Calculated properties

Compound; Method; Remark; Energy required to break the bond at T = 0 K [eV]
gas-phase dissociation ScCp2(SH) → ScCp2 + SH; B2GP-PLYP-D3(BJ)//ωB97X-D3(BJ); not checked against measurements; 4.01
the gas-phase dissociation TeH(NHtBu) → Te(NHtBu) + H; B2GP-PLYP-D3(BJ)//ωB97X-D3(BJ); not checked against measurements; 2.43